DFT results

Task: estimate the r²SCAN result for a Cd substitutional on Al (site 1 of 3) in ordered In0.25Al0.75N in R3m (substitution level 1/12).
Answer: lattice parameter a 3.216 Å, lattice parameter c 32.07 Å, ⟨dNN⟩ (dopant site, 4-fold coordination) 2.172 Å and ΔV/V (per-atom volumes) 2.804 %

Task: estimate the AM05 result for a Co substitutional on Ni (site 2 of 3) in Fe3Pt2Ni5 in P4/mmm (Co doping level: 20%).
Answer: N(E) within ~0.4 eV of EF 1.125 states/eV per atom, spin polarization near the Fermi level -44.14 %, total spin magnetic moment of the cell 12.64 Bohr magnetons and largest on-site spin moment 2.683 Bohr magnetons

Task: estimate the DFT-LDA result for Fe13CoIr2 in P4/mmm (remark: doubtful: it includes the strain energy of another functional's geometry).
Answer: mixing energy relative to Fe13Ir3 and Fe13Co3 in the P4/mmm structure -3.063 meV atom⁻¹

Q: What does GGA-PBEsol give for a Mn substitutional on In in L12 Ag3In (substitution level 1/8)?
A: The N(E) within ~0.4 eV of EF is 0.320 states/eV per atom, the spin polarization near the Fermi level is -6.94 %, the total spin magnetic moment of the cell is 4.199 Bohr magnetons and the largest on-site spin moment is 4.152 Bohr magnetons.

Task: estimate the r²SCAN result for Hg substituting for In in AuAg2In in I-4m2 (1 in 8).
Answer: N(E) within ~0.4 eV of EF 0.300 states/eV per atom

Q: What does GGA-PBEsol give for ordered Sr0.8Ca0.2Te in I4/mmm (remark: doubtful)?
A: The electron band mass is 0.33 mₑ.

Task: estimate the r²SCAN result for the (11-20) surface of SrCu in R-3m (8.5 Å thick film) (remark: doubtful).
Answer: N(E) within ~0.2 eV of EF 0.481 states/eV per atom

Task: estimate the r²SCAN result for Hf3Ti2In in Cmmm.
Answer: lattice parameter a 4.340 Å, cell length b 13.36 Å, lattice parameter c 4.216 Å, crystal density 10.14 g/cm^3, average distance from each atom to its closest neighbor 2.984 Å and min. internuclear distance 2.961 Å

Task: estimate the r2SCAN+SOC result for a Sn substitutional on Cu (site 2 of 3) in Sr4Cu3Ga in Pmm2 (substitution level 1/12) (remark: doubtful: it includes the strain energy of another functional's geometry).
Answer: substitution energy -1.47 eV

Task: estimate the HISS result for the (010) surface of ordered Sn0.5Ge0.5Se0.5Te0.5 in Cc (12.6 Å thick film).
Answer: electron affinity (EA) 4.09 eV

Q: What does HSE give for a Hf substitutional on Sc in ScCrS3 in R-3 (substitution level 1/6)?
A: The theoretical widest band gap in the vicinity of the Fermi level is 1.417 eV, the theoretical occupied-unoccupied gap is 0.000 eV, the total spin magnetic moment of the cell is 19 Bohr magnetons and the largest on-site spin moment is 3.179 Bohr magnetons.

Q: What does mBEEF give for the (110) surface of Ge5Si in C2/m (7.6 Å film with H-terminated surfaces) (remark: doubtful: it includes the strain energy of another functional's geometry)?
A: The surface energy γ relative to the bulk crystal and gas-phase H2 is 0.250 J m-2.

Q: What does PET-MAD-S 1.6 (machine-learned potential) give for Ga2NP in Cm?
A: The E_form is -0.34 eV per atom.

Q: What does N12 give for a Hf substitutional on In (site 2 of 2) in In3Te4 in R-3m (substitution level 1/12)?
A: The N(E) within ~0.4 eV of EF is 0.289 states/eV per atom.

Task: estimate the r²SCAN result for a Si substitutional on In (next to 1 As and 5 Sb) in In7As3Sb4 in C2/m (substitution level 1/21).
Answer: lattice parameter a 13.69 Å, cell length b 4.132 Å, lattice parameter c 12.77 Å, ⟨dNN⟩ (dopant site, 6-fold coordination) 2.784 Å and ΔV/V (per-atom volumes) -0.845 %

Task: estimate the LDA+U result for a Ta substitutional on Bi (next to 3 Bi) in Bi3Te2S in P-3m1 (substitution level 1/18) (remark: doubtful).
Answer: total spin magnetic moment of the cell 0.315 Bohr magnetons and largest on-site spin moment 0.093 Bohr magnetons